Na3Ba3As2P (P-62m); r2SCAN+rVV10; electron band mass: 0.40 mₑ
Li2LaNpTe4 (P2/m); r2SCAN+rVV10; electron band mass: 0.46 mₑ
MgZrPd2Sb2 (I-42d); r2SCAN meta-GGA; electron band mass: 0.75 mₑ
Ba2TbInSe5 (Cmc2_1); r2SCAN+rVV10; electron band mass: 0.27 mₑ
Hg3Te2IBr (C2/m); r2SCAN+rVV10; electron band mass: 0.43 mₑ
KNaSmTaO5 (P4/nmm); r2SCAN meta-GGA; electron band mass: 0.91 mₑ
Cs2NbI4F2 (I4/mmm); r2SCAN+rVV10; electron band mass: 21.00 mₑ
K2InPuCl6 (P2_1/c); r2SCAN+rVV10; electron band mass: 25.00 mₑ
C14H8Cu2N14 (P21/c); r2SCAN+rVV10; electron band mass: 30.00 mₑ
Cs2Ca2NpS6 (C2/m); r2SCAN+rVV10; electron band mass: 4.00 mₑ
Fr3Hg2Cl2F5 (I4/mmm); r2SCAN+rVV10; electron band mass: 0.45 mₑ
YbMoO4Cl (P-1); r2SCAN meta-GGA; electron band mass: 44.00 mₑ